| crystal | symmetry | case | theory | remark | top zone-centre optical mode [cm-1] |
|---|---|---|---|---|---|
| cubic lanthanum(III) hydride | - | - | DFT-PBEsol | without LO-TO splitting | 961 |
| RuNiAl2 | P4/mmm | on the lattice of RuNiSi2 | PET-OMat-S (machine-learned potential) | without LO-TO splitting | 430 |
| Heusler MgNi₂In | Fm3̄m | - | DFT-PBEsol | without LO-TO splitting | 288 |
| AlB₂N₂P | P3m1 | - | DFT-PBEsol | without LO-TO splitting | 1038 |